First-principles data

We ran HSE06 ΔSCF on r²SCAN+rVV10 geometries on a surface Hf atom (bonded to 6 O, and to F of the adsorbate; 2.0 Å below the adsorbate-free surface's top heavy atom; one of 2 alike) beside intact adsorbed MoF6 on hydroxylated m-HfO2(-111) with 2.3 terminal OH, 2.3 bridging OH and 2.3 H2O per nm² (0.76 nm⁻² coverage) (remark: its lab check passed, but had no case like this; a bond of the surface opens; less sure for a transition metal in a compound) and found that its Hf 4f7/2 core-level shift with respect to the substrate line is 0.30 eV.